Simulation summary

(101) face of α-cristobalite (SiO₂) bearing 4.9 OCH₃ groups per square nanometer, tricarbonyl(trimethylenemethane)ruthenium adsorbed, in-plane cell area 1.63 nm², pressure of the gas 10 Pa by transition-state theory on optB88-vdW//r2SCAN+rVV10 (remark: not checked against measurements) -> lg θeq for molecular adsorption at 250 °C, with no reactions considered -7.4